DFT results

compound, space group, theory, mixing energy relative to InBr3 and YBr3 in the C2/m structure [meV per atom]
InYBr6, "C2, #5", r2SCAN+rVV10, 12.41